First-principles data

Cd4Hg3SeTe6 (P1) by DFT-HSE06 => computed maximum bandgap in the neighbourhood of the Fermi energy 0.633 eV, computed gap between the highest occupied and lowest unoccupied levels 0.633 eV
InGaAl3N5 (Cm) by HISS => computed maximum bandgap in the neighbourhood of the Fermi energy 3.953 eV, computed gap between the highest occupied and lowest unoccupied levels 3.953 eV